crystal & space group & system & theory & remark & result \\
\hline
indium gallium zinc oxide & R3m & Mn interstitial (Mn_i) & HSE06 hybrid DFT & the guest may have taken a host atom's site; this charge state isn't settled & nearest-neighbor Mn-O distance (charge state +4) 1.77 Å \\
vapor-phase exchange reaction [Co(acac)2] + SiCl4 → [Co(acac)Cl] + SiCl3OC(CH3)(CHC(CH3)(O)) & - & acac: acetylacetonate & ωB97M-V//ωB97X-D3(BJ) & not checked against measurements & reaction enthalpy ΔHr (298 K) 52.9 kJ/mol; Gibbs free energy change for the reaction at 100 °C and 1 bar 43.1 kJ/mol; Gibbs free energy change for the reaction at 200 °C and 1 bar 40.7 kJ/mol; Gibbs free energy change for the reaction at 300 °C and 1 bar 38.4 kJ/mol; Gibbs free energy change for the reaction at 400 °C and 1 bar 36.1 kJ/mol \\
germanium (100) surface (2×1) whose dimers each carry one hydrogen atom and one OH group, with all the groups on the same side of the row & - & surface Ge atom (bonded to 3 Ge, and to Si of the adsorbate; 1.6 Å below the adsorbate-free surface's top heavy atom) beside reacted Si2H6 (split into H3OSi (with OH from the slab, on Ge) and H4Si (with no bond to the surface)), coverage = 0.78/nm2 & PBEsol ΔSCF on r2SCAN+rVV10 geometries & its lab check passed, but had no case like this; a 3p hole stands in for the 3d one; other products may be lower & Ge 3d5/2 core ionization energy (relative to the vacuum level of the surface with no adsorbate, calibrated using one experimental peak) 33.82 eV; Ge 3d5/2 binding energy shift relative to the substrate peak -0.05 eV \\
elementary step Mo(C6H6)2* → Mo(C6H6)* + C6H6* on the Si-terminated tetragonal MoSi2(112) slab bearing 6.1 Cl per nm² & - & lateral cell area: 1.65 nm² & r2SCAN+rVV10//rev-vdW-DF2 & the same calculation in rev-vdW-DF2 missed its lab check on clean surfaces' barriers; the surface itself rearranges; includes a transfer of charge that depends on the cell, and is probably overstated; the barrier may be too high, as the path starts above the reactants' lowest state; the layer rearranges into a higher form than its reference, and a lower one may exist; the search may have missed a lower arrangement of the layer; may include a further rebuilding of the surface; only an estimate, as no saddle converged & activation barrier relative to the adsorbed reactant 2.44 eV \\
step SiFN(CH3)2* → N(CH3)2* + SiF* on the (131) surface of C54-TiSi2 (a < b < c) with Si/Ti termination & - & - & harmonic transition-state theory on r2SCAN+rVV10//rev-vdW-DF2 & the same calculation in rev-vdW-DF2 missed its lab check on barriers & log10 of the forward rate coefficient in s⁻¹ at 200 °C 8.7; log10 of the forward rate coefficient in s⁻¹ at 300 °C 9.5; log10 of the forward rate coefficient in s⁻¹ at 400 °C 10.1; log10 of the reverse rate constant in s⁻¹ at 300 °C, per site at unit coverages 11.5 \\
a single Co adatom on Ru(0001) with Pt in a quarter of its top layer & - & - & transition-state theory on PBEsol with r2SCAN+rVV10's prefactor & not checked against measurements; the added element's arrangement is assumed & single-path hopping rate in the most favourable direction at 25 °C 47 s⁻¹; single-path hopping rate in the most favourable direction at 100 °C 6700 s⁻¹; single-path hopping rate in the most favourable direction at 250 °C 1.9e+06 s⁻¹; single-path hopping rate in the most favourable direction at 400 °C 4.4e+07 s⁻¹ \\
C2/m β-Ga2O3 with 4.17% Se-for-Ga substitution (1.6×10²¹ dopants per cm³) & - & r2SCAN cell dimensions of the dopant-free crystal, periodic neutral dopants on 4-coordinate sites with O ligands, local point group m, spin-orbit effects excluded & TASK on r2SCAN geometries & not checked against measurements; another form is close in energy, and other methods may prefer it & calculated mean position of the lowest impurity band in the minority spin channel within the gap above E_VBM 1.10 eV; calculated onset of the lowest minority-spin impurity band in the gap relative to E_VBM 0.82 eV; calculated lowest minority-spin in-gap IB top above the VBM 1.19 eV; fractional occupancy of the lowest in-gap impurity band in the minority spin channel 100 %; Se weight of the lowest minority-spin impurity band in the band gap 16 %; lowest minority-spin in-gap IB weight on Se's neighbors 67 % \\
substitutional W on the Al site at the Al3Sc(111)/Ru(0001) coincidence interface & - & most open Al site, substitutional, solute density 1 per 0.87 nm², matching ratio 3:13 surface cells, θ = 16.1°, Ru strain of 2.7% and 2.7% & r2SCAN meta-GGA & not checked against measurements; an idealized interface, with no sites tried inside the Ru & E_seg vs. substitutional solute in bulk Al3Sc (E_seg < 0: segregation favored) 0.11 eV \\
monoclinic HfO2(010) between Pt(111) electrodes & - & Pt atom (bonded to 1 O at 2.00 Å and 9 Pt at 2.70 to 2.96 Å; bonded to the added O; in the electrode's outer plane) at interstitial O (1.9 Å into the monoclinic HfO2(010) from the electrode's outer plane) in a stack & PBEsol ΔSCF on r2SCAN geometries & atoms' shifts narrowly missed their lab check; one small model of the interface & Pt 4f binding energy shift with respect to the same atom without the defect 0.61 eV; Pt 4f initial-state shift referenced to the same atom without the defect 0.81 eV; final-state term of ΔEB(Pt 4f) relative to the same atom in the defect-free model -0.20 eV \\
(0001) face of hexagonal-phase La2O3 after hydroxylation, with OH at an areal density of 10.0 nm⁻² & - & C atom (in C9H24HfN3; bonded to 3 H and N; one of 3 alike) of the adsorbed product of the step O-H* + Hf(NEtMe)4 → O-Hf(NEtMe)3* + HNEtMe, coverage = 0.83/nm2 & r2SCAN ΔSCF on r2SCAN+rVV10 geometries & not checked against measurements; one of several forms of this termination; the surface is metastable, as it has a lower form; the product may have lower forms & ground-state (initial-state) contribution to the C 1s binding-energy shift relative to C bonded to 3 H and N in gaseous Hf(NEtMe)4, averaged over 4 such atoms -0.67 eV \\
silicon carbide & P63mc & Ni on Si's site at the Si core of the basal 90° Shockley partial, 4H polytype, Burgers vector 1/3⟨1-100⟩, line along ⟨11-20⟩, glide plane (0001), core structure: glide set, with the single-period reconstruction, one defect per 12.3 Å of line & dielectric-dependent r2SCAN hybrid on r2SCAN geometries & the same calculation in r2SCAN missed its lab check in Si & binding energy to the dislocation in charge state -1 (positive = attractive) 2.09 eV \\
ditantalum nitride & P-31m & substitutional Os on the N site (OsN), lowest of the nonequivalent sites, elemental-reference or zero-vacancy-energy bounds for the rich limits, equilibrium with other compounds disregarded & r2SCAN meta-GGA & not checked against measurements & solution energy of Os under Ta-rich conditions, relative to bulk Os 5.03 eV; solution energy of Os under N-rich conditions, relative to bulk Os 8.12 eV \\
cluster of 3 magnesium atoms on a bare (10-10)-oriented wurtzite ZnO substrate & - & minimum-energy configuration found, non-reacted with the surface & r2SCAN+rVV10 & this method missed its lab check; a larger cell may hold a lower, longer shape; rests on an intact structure that is metastable against reacting with the surface & energy per atom to break the cluster up completely into isolated adatoms on the surface -0.10 eV; detachment energy of one atom to an isolated adatom -0.47 eV; energy per metal atom referenced to the bulk phase of the metal -0.13 eV; Eb = (E_slab + n E_atom − E_cluster/slab)/n 1.94 eV \\
gaseous SeCl & - & name: selenium monochloride & binary-encounter-Bethe (BEB) theory on Hartree-Fock orbitals with an ωB97M-V threshold & this method missed its lab check & peak electron-impact TICS 7.18 Å² \\
otherwise H-covered Si(110) & - & band of the Si-H stretch of SiH bonded to three Si (4 modes per cell) beside the reacting site before the step SiCl4(g) → SiCl3* + Cl* (at two bonded surface atoms (bare Si and bare Si)), 1.3 nm² cell & rev-vdW-DF2 & - & intensity-weighted ⟨ν̃_harm⟩ 2070 cm-1 \\
gaseous TaCl4(NEt2) & - & name: tetrachloro(diethylamido)tantalum & binary-encounter-Bethe (BEB) theory on G0W0 levels//ωB97X-D3(BJ) & not checked against measurements & peak electron-impact TICS 32.0 Å²; electron energy at the ionization cross section maximum 70 eV \\